Computed values

HfTa2Ge2Si4 (C222, No. 21) by PET-OMat-S (machine-learned potential) → minimum optical phonon frequency ω_min at the Γ point (imaginary modes negative) 87.50 cm-1
TiPdSi2 (P21/m) by PET-OMat-S (machine-learned potential) → minimum optical phonon frequency ω_min at the Γ point (imaginary modes negative) 81.98 cm-1
K5Cl3Br2 (C2/m, No. 12) by PET-MAD-S 1.6 (machine-learned potential) → minimum optical phonon frequency ω_min at the Γ point (imaginary modes negative) 56.59 cm-1
Lu2InAl2As (Amm2) by DFT-PBE → minimum optical phonon frequency ω_min at the Γ point (imaginary modes negative) 55.58 cm-1
TaNbW2Si8 (Cmm2) by DFT-PBEsol → minimum optical phonon frequency ω_min at the Γ point (imaginary modes negative) 104.3 cm-1
TiMoC (I-4m2) by SevenNet-0 (machine-learned potential) → minimum optical phonon frequency ω_min at the Γ point (imaginary modes negative) 131.9 cm-1
Ga4AlBi5 (Imm2, No. 44) by DFT-PBEsol → minimum optical phonon frequency ω_min at the Γ point (imaginary modes negative) 30.74 cm-1
Hf3S4Se2 (C2/m, No. 12) by PET-MAD-S 1.6+D3(BJ) (machine-learned potential) → minimum optical phonon frequency ω_min at the Γ point (imaginary modes negative) 52.32 cm-1
ScNbB2 (Pmn21, No. 31) by DFT-PBE → minimum optical phonon frequency ω_min at the Γ point (imaginary modes negative) 167.9 cm-1
FeCoNi2 (P4mm) by PET-OMat-S (machine-learned potential) → minimum optical phonon frequency ω_min at the Γ point (imaginary modes negative) 123.7 cm-1
SrPbCuO3 (Imm2) by MACE-MPA-0 (machine-learned potential) → minimum optical phonon frequency ω_min at the Γ point (imaginary modes negative) -77.12 cm-1
TaNbAs2 (Imm2, No. 44) by PET-MAD-S 1.6 (machine-learned potential) → minimum optical phonon frequency ω_min at the Γ point (imaginary modes negative) 129.1 cm-1
SnSiO4 (C2221, No. 20) by DFT-PBEsol → minimum optical phonon frequency ω_min at the Γ point (imaginary modes negative) 62.14 cm-1, relative permittivity ε_r (electronic contribution, averaged over directions) 2.818
ScCu2N2I (P-6m2) by DFT-PBEsol → minimum optical phonon frequency ω_min at the Γ point (imaginary modes negative) 38.49 cm-1
Li6AgZn (R-3m) by PET-OMat-S (machine-learned potential) → minimum optical phonon frequency ω_min at the Γ point (imaginary modes negative) 64.14 cm-1
HfZrCN (P4/mmm) by SevenNet-0 (machine-learned potential) → minimum optical phonon frequency ω_min at the Γ point (imaginary modes negative) 130.8 cm-1